DFT results

Crystal, System, Theory, Remark, O K-edge absorption intensity at the top of peak 1 of 4 (as a cross section) [Mb], Oxygen K-edge photoabsorption cross section at peak 2 of 4 [Mb], O K-edge absorption cross section at the 3rd of 4 peaks [Mb], Photoabsorption cross-section σ at O K-edge peak 4 of 4 [Mb]
amorphous-phase InGaZnO4, "O atom (neighbours Ga at 1.87 Å (which has 4 O), Ga at 1.92 Å (4 O), In at 2.11 Å (5 O); 2.56 Å from the defect) at an O vacancy (charge +2; the missing O was bonded to 2 In and 2 Ga; nearest metals Ga at 2.2 Å, In at 2.3 Å, Ga at 2.3 Å, In at 2.7 Å and Zn at 3.0 Å), 1 eV broadening, energy scale calibrated to ZnO's measured peak", r²SCAN with a full core hole, not checked against measurements; a learned potential made the glass; includes a lasting rearrangement of the glass, 0.98, 0.78, 0.62, 0.41